{"formula": "orthorhombic zinc gallium tin nitride (ZnGa2SnN4)", "sg": "Pmm2", "xc": "PET-OMAD-S (machine-learned potential)", "bulk modulus [GPa]": 154}
{"formula": "tetragonal NbAu intermetallic", "sg": "P4/mmm", "xc": "PET-OMat-S (machine-learned potential)", "bulk modulus [GPa]": 174}
{"formula": "tetragonal Al3NiPt4 intermetallic", "sg": "I4/mmm", "xc": "DFT-HSE06", "bulk modulus [GPa]": 218}
{"formula": "monoclinic vanadium molybdenum nitride (V4Mo2N3)", "sg": "C2", "xc": "DFT-r2SCAN", "bulk modulus [GPa]": 295}
{"formula": "rhombohedral cesium nitrate (CsNO3)", "sg": "R3m", "xc": "DFT-PBEsol", "bulk modulus [GPa]": 13, "lab value": "CsNO3 (P31): bulk modulus 19.2 GPa"}
{"formula": "tetragonal HfMnAu4 intermetallic", "sg": "P4/mmm", "xc": "MACE-MPA-0 (machine-learned potential)", "bulk modulus [GPa]": 151}
{"formula": "hexagonal Ni3In2Au intermetallic", "sg": "P6/mmm", "xc": "DFT-PBEsol", "bulk modulus [GPa]": 128}
{"formula": "monoclinic In4PN2Sb", "sg": "Pm", "xc": "DFT-PBEsol", "bulk modulus [GPa]": 76}
{"formula": "hexagonal Ti4GaSiN2", "sg": "P-6m2", "xc": "PET-OMat-S (machine-learned potential)", "bulk modulus [GPa]": 162}
{"formula": "tetragonal MgZr2Ga intermetallic", "sg": "P4/mmm", "xc": "DFT-HSE06", "bulk modulus [GPa]": 91}
{"formula": "tetragonal NbRh2Zn intermetallic", "sg": "I4/mmm", "xc": "PET-OMat-S (machine-learned potential)", "bulk modulus [GPa]": 203}
{"formula": "Re2CoAl3", "sg": "P4/mmm", "xc": "DFT-PBEsol", "bulk modulus [GPa]": 219}